Calculated properties

rev-vdW-DF2 predicts that the Sb_n cluster (n = 5) on silylated α-cristobalite SiO2(101) (OSiMe3 coverage 2.4 nm⁻², OH coverage 2.4 nm⁻²) (adsorbed without reacting with the surface) (remark: the same calculation in r2SCAN+rVV10 missed its lab check; may include a change of the surface itself; an atom lies within the surface; the flat form isn't level) has an E(heaped or upright) − E(flat-lying) of -1.18 eV.